First-principles data

ZrTaNb4N6 (P3m1), neutral Nb vacancy (site 3 of 4), 48-atom cell, from the pure elements by r²SCAN => defect formation energy 2.6 eV
WMo$_2$O$_8$, W$_{\mathrm{Mo}}^{×}$ in a sheet, 33-atom cell, from the pure elements by optPBE-vdW (remark: doubtful: it includes the strain energy of another functional's geometry) => defect formation energy -0.1 eV
Ti$_2$VSi$_3$ (Amm2), Si$_{\mathrm{Ti}}^{×}$ (site 1 of 2), 36-atom cell, from the pure elements by PET-OMat-S (machine-learned potential) => defect formation energy 0.9 eV
ordered Sn$_{0.3125}$Ge$_{0.3125}$Si$_{0.375}$ (P1), Sn$_{\mathrm{Ge}}^{×}$ (site 1 of 5), 32-atom cell, from the pure elements by SCAN+rVV10 (remark: doubtful: it includes the strain energy of another functional's geometry) => defect formation energy 0.1 eV
ordered Hf$_{0.5}$Zr$_{0.5}$O$_2$ (I4$_1$/a), H$_{\mathrm{i}}^{×}$, 24-atom cell, from the pure elements by DFT-LDA (remark: doubtful: it includes the strain energy of another functional's geometry) => defect formation energy 2.3 eV
ZrCoC (P-62m), C$_{\mathrm{i}}^{×}$, 27-atom cell, from the pure elements by vdW-DF-cx (remark: doubtful: it includes the strain energy of another functional's geometry) => defect formation energy 0.0 eV
Ca$_2$SnBiO$_6$ (R3), Sn$_{\mathrm{Ca}}^{×}$ (site 1 of 2), 30-atom cell, from the pure elements by DFT-LDA (remark: doubtful: it includes the strain energy of another functional's geometry) => defect formation energy 1.5 eV
Ti$_3$AlO (Cmcm), Vac$_{\mathrm{Ti}}^{×}$ (15-fold site), 30-atom cell, from the pure elements by N12 (remark: doubtful: it includes the strain energy of another functional's geometry) => defect formation energy 2.5 eV
MnRh2TeO8 (P2/m), neutral Rh vacancy, 24-atom cell, from the pure elements by BEEF-vdW (remark: doubtful: it includes the strain energy of another functional's geometry) => defect formation energy 2.7 eV
Ti$_2$VMo$_5$N$_4$ (Pmm2), Ti$_{\mathrm{Mo}}^{×}$ (site 1 of 5), 24-atom cell, from the pure elements by GGA-PBEsol => defect formation energy -1.5 eV
Cs$_2$KMoF$_6$ (Fm-3m), Cs$_{\mathrm{i}}^{×}$, 30-atom cell, from the pure elements by GGA-PBEsol => defect formation energy 4.1 eV
LaBSiO5 (P31), neutral Si interstitial, 24-atom cell, from the pure elements by AM05 (remark: doubtful: it includes the strain energy of another functional's geometry) => defect formation energy 4.8 eV
monoclinic UPd₂S₄ (C2/c, No. 15), neutral sulfur on the palladium site (SPd), relative to the pure elements, supercell of 28 atoms by HSE (remark: doubtful: it includes the strain energy of another functional's geometry) => defect formation energy 2.6 eV
V2Se3, neutral Se vacancy (site 1 of 3) in a sheet, 30-atom cell, V-rich by GGA-PBEsol => defect formation energy 2.0 eV
SrAuAs (P-6m2), neutral As-on-Au antisite, 24-atom cell, from the pure elements by GGA-PBEsol => defect formation energy 0.9 eV
ordered Ba$_{0.5}$Sr$_{1.5}$Zn (C2/m), Vac$_{\mathrm{Zn}}^{×}$ (site 1 of 2), 36-atom cell, from the pure elements by HSE (remark: doubtful: it includes the strain energy of another functional's geometry) => defect formation energy 0.6 eV
La$_2$MnZnN (P4/mmm), Vac$_{\mathrm{La}}^{×}$, 30-atom cell, from the pure elements by AM05 (remark: doubtful: it includes the strain energy of another functional's geometry) => defect formation energy 3.8 eV
CaPt2B2C (I4/mmm), neutral Pt-on-B antisite, 30-atom cell, from the pure elements by r²SCAN => defect formation energy 3.0 eV
SrRh$_6$Ge$_3$Si (P-6m2), Si$_{\mathrm{i}}^{×}$, 33-atom cell, from the pure elements by revTPSS (remark: doubtful: it includes the strain energy of another functional's geometry) => defect formation energy 2.0 eV
AuCu2InS4 (I-42m), neutral Cu vacancy, 32-atom cell, from the pure elements by mBEEF (remark: doubtful: it includes the strain energy of another functional's geometry) => defect formation energy 1.6 eV
Sr$_2$HgP$_2$ (Cmc2$_1$), Vac$_{\mathrm{Sr}}^{×}$ (5-fold site), 30-atom cell, from the pure elements by PBEsol+D3 (remark: doubtful: it includes the strain energy of another functional's geometry) => defect formation energy 5.3 eV
BaZn2Al (R3m), neutral Al-on-Zn antisite (site 1 of 2), 32-atom cell, from the pure elements by WC (remark: doubtful: it includes the strain energy of another functional's geometry) => defect formation energy -0.2 eV
Zr$_3$TaSi$_2$ (Fmm2), Vac$_{\mathrm{Si}}^{×}$, 36-atom cell, from the pure elements by GGA-PBEsol => defect formation energy 4.0 eV
Rb$_4$Au$_2$O (C2/m), Vac$_{\mathrm{Au}}^{×}$, 35-atom cell, from the pure elements by MS-PBEl (remark: doubtful: it includes the strain energy of another functional's geometry) => defect formation energy 0.5 eV